Simulation summary

MgZnSe₂ [P4̄m2], carbon substituting for zinc, ordered phase of the alloy | DD-RSH-CAM | minimum C–Se interatomic distance in charge state +2 2.00 Å | carbon displacement from the lattice site in the +2 charge state 0.02 Å | minimum C–Se interatomic distance in charge state +1 1.92 Å | carbon displacement from the lattice site in the +1 charge state 0.62 Å | minimum C–Se interatomic distance in charge state 0 2.24 Å | carbon displacement from the lattice site in the 0 charge state 0.01 Å